formula	symmetry	system	method	remark	result
Ge3Te4	#166	-	r2SCAN+rVV10	-	V/N 27.4 Å³/atom
AgMgBO3	#2	-	DFT-PBEsol	-	softest optical mode frequency at q = 0 (negative if unstable) 73.71 cm-1; direction-averaged optical dielectric constant 3.967; direction-averaged n(0) 1.992
Mn7Al2	P-3m1	-	DFT-HSE06	doubtful	V/N 16.6 Å³/atom
GaSb2BAs4	#156	-	DFT-PBEsol	-	formation energy from the elements 0.23 eV/atom
Ti2TaNbCu8	#12	-1% biaxial strain in the (010) plane	DFT-r2SCAN	-	density of states N(E) averaged over approximately E_F ± 0.4 eV 0.427 states/eV per atom; energy difference ΔE with respect to the unstrained lattice 3.039 meV per atom; avg. in-plane stress (+ = tension) -3.723 GPa
ordered Ba0.8Sr0.2Te	#166	-	sX-LDA	-	computed band gap 1.95 eV
Ga4TeSeS2	#8	+2% biaxial strain in the (100) plane	HSE06+D3(BJ)	-	V/N 24.6 Å³/atom
SrPdO3	P6322	-	DFT-HSE06	-	formation energy from the elements -1.49 eV/atom